{"formula": "HfZrO4", "sg": "Pc", "case": "La_Hf-Va_O complex, polar orthorhombic phase, Hf and Zr in alternate (001) planes, charge 0, spin 1/2, on the O site with 2 Hf and 1 Zr at a mean 2.11 Å, about C1 symmetry, nucleus: La with 7 O at 2.30 to 2.82 Å, part of the defect, 3.7 Å from the atom with the most spin", "xc": "HSE06", "remark": "the isotropic part lacks core polarization", "¹³⁹La isotropic hyperfine coupling constant [MHz]": 368, "anisotropic ¹³⁹La hyperfine coupling constant b (A∥ = a + 2b) [MHz]": 42.1}
{"formula": "hexagonal La2O3", "sg": "P-3m1", "case": "Hf on La's site next to interstitial O, charge 0, spin 1/2, about Cs symmetry, nucleus: La with 7 O at 2.37 to 2.72 Å, 2.42 Å from the atom with the most spin", "xc": "r²SCAN on HSE06 geometries", "remark": "this charge is never the stable one; the isotropic part lacks core polarization", "¹³⁹La isotropic hyperfine coupling constant [MHz]": 74.7, "anisotropic ¹³⁹La hyperfine coupling constant b (A∥ = a + 2b) [MHz]": 22.6}
{"formula": "monoclinic ZrO2", "case": "La_Zr-N_O complex, charge +1, spin 1/2, on the O site with 3 Zr at a mean 2.09 Å, about C1 symmetry, nucleus: La with 6 O at 2.24 to 2.44 Å and 1 N at 2.94 Å, part of the defect, 2.94 Å from the atom with the most spin", "xc": "r²SCAN on HSE06 geometries", "remark": "the isotropic part lacks core polarization", "¹³⁹La isotropic hyperfine coupling constant [MHz]": -3.54, "anisotropic ¹³⁹La hyperfine coupling constant b (A∥ = a + 2b) [MHz]": 1.38}